r2SCAN predicts that CoRhPd2As2 [P-4m2] has an absorption of a small sphere in water (400 to 700 nm) of 14 μm²/μm³ and an absorption of a small sphere in water (700 to 1350 nm) of 4.0 μm²/μm³.
r²SCAN+rVV10 gives Y<sub>4</sub>RhSe<sub>2</sub> [#63] a net magnetic moment of 0.04 μB/atom.
r²SCAN+U predicts that TlFe(AsO<sub>4</sub>)<sub>2</sub> [#119] has a Neel temperature of 43 K, a mean field temperature of 70 K, a Curie Weiss temperature of -66 K, a magnon bandwidth of 7.6 meV, a fastest magnon speed of 5.2 km/s and a slowest magnon speed of 1.4 km/s.
r2SCAN predicts that Ta<sub>4</sub>Nb<sub>4</sub>V [#139] has a states at the Fermi level of 1.09 per eV per atom.